| formula | case | theory | remark | result |
|---|---|---|---|---|
| gas-phase silylation Ir(MeCp)(chd) + SiH4 → Ir(SiH3)(chd) + MeCpH | MeCpH: 1-methylcyclopentadiene, chd: 1,3-cyclohexadiene | PBE0-D3(BJ)//ωB97X-D3(BJ) | not checked against measurements; the saddle lies below the separated products; part of the path wasn't followed, so the barrier may be higher | enthalpic barrier at 298 K from infinitely separated reactants along the singlet reaction path 87.2 kJ mol⁻¹ |
| free-standing (001) slab of polar orthorhombic (Pca21) HfO2 with 6 cation layers | c as the polar axis, each termination takes up 2 HCl per cell of area 26 Å², terminations named for their as-cleaved polarity | r2SCAN+rVV10 | not checked against measurements; the film left that phase as it relaxed, and what it became depends on the search; sensitive to the arrangement of H; the k-mesh can miss a band edge | ionization energy I at the face with positive polarization charge 7.98 eV; ionization energy of the negative polar surface 7.99 eV; EA of the positively polarized surface 3.88 eV; P− surface electron affinity 3.89 eV; computed electronic band gap (counting any surface states) 4.10 eV |